## melt-quenched amorphous InGaZnO4 (quench rate 270 K/ps), O atom (bonded to 2 In and 2 Ga; 2.66 Å from the defect) at an O vacancy holding one H (charge +1; as H on metal; the missing O was bonded to 1 In and 3 Zn; nearest metals Zn at 1.9 Å, Zn at 2.3 Å, In at 2.6 Å, Zn at 2.9 Å and Ga at 3.2 Å)
r2SCAN meta-GGA results
remark: such values missed their lab check; a learned potential made the glass; includes a lasting rearrangement of the glass
¹⁷O quadrupole coupling constant (C_Q): 3.87 MHz
EFG asymmetry parameter η: 0.47